1. high-temperature monoclinic bismuth phosphate: r2SCAN G-modulus 37 GPa, E-modulus 92 GPa
2. TaRu3 in Pm-3m: r2SCAN G-modulus 137 GPa, E-modulus 358 GPa